Calculated properties

orthorhombic IrSi (011) was studied in r²SCAN (remark: on (011), next to Ir), where its energy of H2's fragments side by side in r2SCAN equals -0.24 eV. Within r²SCAN, the (010) surface of GdAlO3 perovskite (Pnma) (remark: on (010), next to Gd and O) is found to have an energy of H2's fragments side by side in r2SCAN of -0.40 eV. Cu9SrSi4 (001) (I4/mcm) was studied in r²SCAN (remark: on (001), next to Cu and Sr), where its energy of H2's fragments side by side in r2SCAN equals 0.12 eV. Within r²SCAN, t-NbLaO4 (001) (remark: on (001), nearest to Nb and O) is found to have an energy of H2's fragments side by side in r2SCAN of 0.81 eV. Within r²SCAN, the (100) surface of PbY4Te3 (I4/mmm) (remark: on (100), next to Y) is found to have an energy of H2's fragments side by side in r2SCAN of 0.43 eV. Cu2GeTeS2 (010) (Imm2) was studied in r²SCAN (remark: on (010), next to Cu, Ge and S), where its energy of H2's fragments side by side in r2SCAN equals 0.37 eV. Within r²SCAN, Co2Zr3Sc (001) (Cmme) (remark: on the Zr side of (001), nearest to Zr) is found to have an energy of H2's fragments side by side in r2SCAN of -1.87 eV. The (112) surface of D022 HfAl3 (I4/mmm) was studied in r²SCAN (remark: on (112), next to Al and Hf), where its energy of H2's fragments side by side in r2SCAN equals -1.17 eV. The (010) surface of Nb5B6 (Cmmm) was studied in r²SCAN (remark: on the first side of (010), next to Nb), where its energy of H2's fragments side by side in r2SCAN equals -2.13 eV. Within r²SCAN, Co3Fe2Th (110) (Cmmm) (remark: on the Co side of (110), next to Co and Fe) is found to have an energy of H2's fragments side by side in r2SCAN of -1.30 eV. Tl3CdBa (112) (I4mm) was studied in r²SCAN (remark: on the Tl side of (112), next to Ba, Cd and Tl), where its energy of H2's fragments side by side in r2SCAN equals 0.31 eV. Within r²SCAN, Ga3NiMg3 (20-1) (C2/m) (remark: on (20−1), next to Mg and Ni) is found to have an energy of H2's fragments side by side in r2SCAN of -0.02 eV. Within r²SCAN, V6Li3O16 (10-1) (Pm) (remark: on the second side of (10−1), next to Li and O) is found to have an energy of H2's fragments side by side in r2SCAN of 1.31 eV. Heusler GaTaCo2 (110) was studied in r²SCAN (remark: on (110), next to Co and Ta), where its energy of H2's fragments side by side in r2SCAN equals -2.00 eV. Within r²SCAN, Al2Ca4N (010) (Cmmm) (remark: on the Ca2N side of (010), next to Ca and N) is found to have an energy of H2's fragments side by side in r2SCAN of -1.93 eV. Within r²SCAN, Tl3AgBa (112) (I4mm) (remark: on the Tl side of (112), next to Ag, Ba and Tl) is found to have an energy of H2's fragments side by side in r2SCAN of 0.06 eV. Within r²SCAN, Al3AuNi4 (112) (P4/mmm) (remark: on (112), next to Al and Ni) is found to have an energy of H2's fragments side by side in r2SCAN of -1.13 eV. The (010) surface of MgIrO4 (P2/c) was studied in r²SCAN (remark: on (010), next to O), where its energy of H2's fragments side by side in r2SCAN equals -3.20 eV. Ga3Ca2 (010) (Cmcm) was studied in r²SCAN (remark: on (010), next to Ca and Ga), where its energy of H2's fragments side by side in r2SCAN equals -0.51 eV. Ni3Sc2P4 (103) (P-4m2) was studied in r²SCAN (remark: on the NiP side of (103), next to P and Sc), where its energy of H2's fragments side by side in r2SCAN equals -0.71 eV. SnHgAg2Se3S (010) (Cm) was studied in r²SCAN (remark: on (010), next to Ag, Hg and Se), where its energy of H2's fragments side by side in r2SCAN equals 0.34 eV. Ag2Mg3La (30-31) (P6/mmm) was studied in r²SCAN (remark: on (30−31), next to La and Mg), where its energy of H2's fragments side by side in r2SCAN equals -1.36 eV. full-Heusler FeCo2Si (110) was studied in r²SCAN (remark: on (110), next to Co and Fe), where its energy of H2's fragments side by side in r2SCAN equals -1.50 eV. Cu3Y2Si (102) (Pmm2) was studied in r²SCAN (remark: on the Cu side of (102), next to Cu and Y), where its energy of H2's fragments side by side in r2SCAN equals -1.19 eV.